DFT results

Within r2SCAN+rVV10, TiAl(101) on ZrO2(101) (tetragonal zirconia structure) (remark: this method failed a lab check: a work of adhesion's change between two substrates) is found to have a work of separation of 1.68 J/m², a work of adhesion (at most twice the metal's surface energy) of 1.68 J/m² and a contact angle of 100 degrees.
Within r2SCAN+rVV10, double-layer ZrGeTe (remark: this method failed a lab check: work of separation) is found to have a work of separation of 0.479 J/m².
rock-salt KF(100) on a cubic MnSe(100) substrate was studied in r2SCAN+rVV10, where its work of separation equals 0.465 J/m², its shortest distance across equals 2.20 Å and its interface dipole equals -3.09 eV.
rutile RuO2(100) on a tetragonal WO3(001) substrate was studied in r2SCAN+rVV10, where its shortest distance across equals 1.90 Å and its interface dipole equals -0.894 eV.
Within r2SCAN+rVV10 with HSE06 band edges, tetragonal ZrO2(001) covered by β-Ta2N(10-10) (remark: this method failed a lab check: a barrier's change between two metals on one substrate) is found to have an electron barrier of 1.44 eV and a hole barrier of 4.25 eV.
Within r2SCAN+rVV10, monoclinic Pd5B2(100) on a hexagonal GaN(11-20) substrate (remark: this method failed a lab check: work of separation) is found to have a work of separation of 2.30 J/m².
α2-Ti3Al(0001) on a tetragonal CuAl2(110) substrate was studied in r2SCAN+rVV10, where its work of separation equals 3.68 J/m², its shortest distance across equals 2.59 Å and its contact potential equals -0.0448 eV.
hexagonal HfB2(10-11) on a WC-type MoP(10-11) substrate was studied in r2SCAN+rVV10, where its work of separation equals 4.22 J/m², its shortest distance across equals 2.12 Å and its contact potential equals -0.128 eV.
Within r2SCAN+rVV10, cubic TaN(100) on a trigonal Si3N4(10-10) substrate (remark: this method failed a lab check: work of separation) is found to have a work of separation of 2.75 J/m².
Within r2SCAN with HSE06 band edges, InAlP2(110) covered by CaSi (remark: this method failed a lab check: a barrier's change between two contacts on one III–V crystal; this method failed a lab check: a barrier's change between two nitrides or other such compounds on Si or Ge) is found to have an electron barrier of 1.00 eV and a hole barrier of 1.23 eV.
Within HSE06 + spin-orbit coupling, the Si1−xSnx (x = 0.09375)/Si1−xGex (x = 0.03125) heterojunction on a (001) Si substrate is found to have an electron barrier from the first layer into the second of 0.0370 eV, a hole barrier from the first layer into the second of 0.368 eV, a theoretical first layer's gap of 0.693 eV and a theoretical second layer's gap of 1.10 eV.
cubic Xe(100) on a pyrite-type RuTe2(100) substrate was studied in r2SCAN+rVV10, where its work of separation equals 0.241 J/m², its shortest distance across equals 3.44 Å and its interface dipole equals -0.705 eV.